Computed values

## titanium silicon carbide [P6<sub>3</sub>/mmc], La diffusing by the vacancy mechanism, substituting for Si, as a complex with a vacant Si site
PBEsol on r²SCAN geometries results
remark: the same calculation in r2SCAN missed its lab check
Q at fixed vacancy concentration: 0.72 eV

## iridium monosilicide [Pnma], W diffusing by the vacancy mechanism, Ir sublattice, paired with V_Ir, lattice parameters b < a < c
RPBE on r²SCAN geometries results
remark: the same calculation in r2SCAN missed its lab check; a lower path may be missing
Q at fixed vacancy concentration: 2.90 eV

## molybdenum phosphide [P-6m2], Ir diffusing by the vacancy mechanism, substituting for P, as a complex with a vacant P site
r2SCAN results
remark: this method missed its lab check; an upper bound
Q at fixed vacancy concentration: 1.42 eV

## iridium oxide [P4<sub>2</sub>/mnm], Mg diffusing by the vacancy mechanism, substituting for Ir, as a complex with a vacant Ir site
RPBE on r²SCAN geometries results
remark: the same calculation in r2SCAN missed its lab check; a structure wasn't relaxed in its final electronic state
Q at fixed vacancy concentration: 4.39 eV

## Mo2C [Pbcn], Na migration by the vacancy mechanism, on Mo's site, paired with a vacancy of Mo, axes a < c < b
optB86b-vdW on r²SCAN geometries results
remark: the same calculation in r2SCAN missed its lab check
Q at fixed vacancy concentration: 2.64 eV

## copper dialuminide [I4/mcm], Os diffusing by the vacancy mechanism, substituting for Al, as a complex with a vacant Al site
PBEsol on r²SCAN geometries results
remark: the same calculation in r2SCAN missed its lab check
Q at fixed vacancy concentration: 0.90 eV

## titanium disilicide [Cmcm], Be diffusing by the vacancy mechanism, replacing silicon, paired with a silicon vacancy, with a < c < b
r2SCAN results
remark: this method missed its lab check
Q at fixed vacancy concentration: 1.43 eV

## WC [P-6m2], Pd migration by the vacancy mechanism, on C's site, paired with a vacancy of C
r2SCAN results
remark: this method missed its lab check; an upper bound
Q at fixed vacancy concentration: 3.13 eV

## purple plague [Fm-3m], Ga diffusing by the vacancy mechanism, substituting for Al, as a complex with a vacant Al site
RPBE on r²SCAN geometries results
remark: the same calculation in r2SCAN missed its lab check
Q at fixed vacancy concentration: 0.78 eV

## rhodium aluminide [Pm-3m], Mg diffusing by the vacancy mechanism, substituting for Al, as a complex with a vacant Al site
RPBE on r²SCAN geometries results
remark: the same calculation in r2SCAN missed its lab check
Q at fixed vacancy concentration: 2.03 eV

## rhodium silicide [Pnma], Cr diffusing by the vacancy mechanism, Rh sublattice, paired with V_Rh, lattice parameters b < a < c
RPBE on r²SCAN geometries results
remark: the same calculation in r2SCAN missed its lab check; an upper bound
Q at fixed vacancy concentration: 2.52 eV

## molybdenum monocarbide [P-6m2], Au diffusing by the vacancy mechanism, substituting for Mo, as a complex with a vacant Mo site
r2SCAN results
remark: this method missed its lab check
Q at fixed vacancy concentration: 2.48 eV

## hafnium diboride [P6/mmm], vanadium diffusing by the vacancy mechanism, substituting for Hf, as a complex with a vacant Hf site
r2SCAN results
remark: this method missed its lab check; may not be converged with the cell's size
Q at fixed vacancy concentration: 5.74 eV

## diniobium nitride [P-31m], Zr diffusing by the vacancy mechanism, substituting for Nb, as a complex with a vacant Nb site
PBEsol on r²SCAN geometries results
remark: the same calculation in r2SCAN missed its lab check
Q at fixed vacancy concentration: 3.17 eV

## trinickel silicide [Pm-3m], Sc diffusing by the vacancy mechanism, initial configuration Sc on Ni site plus V(Ni), ground-state pair has Sc shifted to the Si site
PBEsol on r²SCAN geometries results
remark: the same calculation in r2SCAN missed its lab check; an upper bound
Q at fixed vacancy concentration: 0.83 eV

## AlSc [Pm-3m], Ru diffusing by the vacancy mechanism, initial configuration Ru on Sc site plus V(Sc), ground-state pair has Ru shifted to the Al site
RPBE on r²SCAN geometries results
remark: the same calculation in r2SCAN missed its lab check; the whole cell distorts, so it may depend on the cell's size; may not be converged with the cell's size; an upper bound
Q at fixed vacancy concentration: 1.10 eV